{"formula": "amorphous Ga2O3", "case": "O atom (bonded to 3 Ga; 3.32 Å from the defect) at interstitial H (charge -1; as a hydroxyl; nearest metals Ga at 2.4 Å, Ga at 2.7 Å, Ga at 3.6 Å, Ga at 3.7 Å and Ga at 3.7 Å)", "xc": "r2SCAN", "remark": "such values missed their lab check; a learned potential made the glass; metals trap two of the electrons, and in HSE06 such forms are almost never as stable as charge +1", "¹⁷O quadrupolar coupling constant C_Q [MHz]": 5.48, "asymmetry ηQ of the quadrupole coupling tensor": 0.32}
{"formula": "In-Ga-Zn oxide (amorphous, 2:1:1 metal atomic ratio)", "case": "O atom (bonded to 1 In, 1 Ga and 1 Zn; 3.32 Å from the defect) at interstitial H (charge -1; as H on metal; nearest metals Zn at 1.7 Å, In at 2.0 Å, Ga at 2.7 Å, In at 3.2 Å and In at 3.3 Å)", "xc": "LAK on r²SCAN geometries", "remark": "such values missed their lab check; a learned potential made the glass; usually not the lowest form at this charge", "¹⁷O quadrupolar coupling constant C_Q [MHz]": 4.51}
{"formula": "In-Ga-Zn oxide (amorphous, 1:3:2 metal atomic ratio)", "case": "O atom (bonded to 1 In and 2 Ga; 3.02 Å from the defect) at an O vacancy holding one H (charge +1; as H on metal; the missing O was bonded to 2 In, 1 Ga and 1 Zn; nearest metals Ga at 1.7 Å, In at 2.1 Å, In at 2.6 Å, Zn at 2.6 Å and Ga at 3.7 Å)", "xc": "r2SCAN", "remark": "such values missed their lab check; a learned potential made the glass", "¹⁷O quadrupolar coupling constant C_Q [MHz]": 4.00, "asymmetry ηQ of the quadrupole coupling tensor": 0.12}
{"formula": "a-InZnO (In:Zn = 1:3)", "case": "O atom (bonded to 1 In and 3 Zn; 3.39 Å from the defect) at interstitial H (charge -1; as a hydroxyl; nearest metals In at 2.4 Å, Zn at 2.5 Å, Zn at 2.6 Å, Zn at 2.8 Å and Zn at 2.9 Å)", "xc": "r2SCAN", "remark": "such values missed their lab check; a learned potential made the glass; it may ionize in a larger cell; metals trap two of the electrons, and in HSE06 such forms are almost never as stable as charge +1; includes a lasting rearrangement of the glass; the sign means little, as η is near 1", "¹⁷O quadrupolar coupling constant C_Q [MHz]": -2.02, "asymmetry ηQ of the quadrupole coupling tensor": 0.97}
{"formula": "underdense amorphous InGaZnO4 of density 5.53 g/cm³", "case": "O atom (bonded to 1 Ga and 3 Zn; 2.91 Å from the defect) at interstitial H (charge +1; as a hydroxyl; nearest metals Ga at 2.4 Å, Ga at 2.6 Å, Zn at 2.6 Å, Zn at 2.9 Å and Ga at 3.0 Å)", "xc": "HSE06 on r²SCAN geometries", "remark": "such values missed their lab check; a learned potential made the glass", "¹⁷O quadrupolar coupling constant C_Q [MHz]": -3.85}
{"formula": "a-InGaO (In:Ga = 1:1)", "case": "O atom (bonded to 2 In and 1 Ga; 2.33 Å from the defect) at an O vacancy (charge +2; the missing O was bonded to 3 In and 1 Ga; nearest metals Ga at 2.0 Å, In at 2.3 Å, In at 2.5 Å, In at 2.7 Å and In at 3.3 Å)", "xc": "LAK on r²SCAN geometries", "remark": "such values missed their lab check; a learned potential made the glass", "¹⁷O quadrupolar coupling constant C_Q [MHz]": 6.14}
{"formula": "amorphous In-Ga-Zn oxide (In:Ga:Zn = 4:1:1)", "case": "O atom (bonded to 3 In and 1 Zn at 1.91 to 2.22 Å), defect-free, quenched sample 1", "xc": "r2SCAN", "remark": "such values missed their lab check; a learned potential made the glass", "¹⁷O quadrupolar coupling constant C_Q [MHz]": -2.33, "asymmetry ηQ of the quadrupole coupling tensor": 0.63}
{"formula": "a-InZnO (In:Zn = 2:1)", "case": "O atom (bonded to 3 In and 1 Zn at 2.05 to 2.24 Å), defect-free, quenched sample 1", "xc": "r2SCAN", "remark": "such values missed their lab check; a learned potential made the glass", "¹⁷O quadrupolar coupling constant C_Q [MHz]": 3.14, "asymmetry ηQ of the quadrupole coupling tensor": 0.84}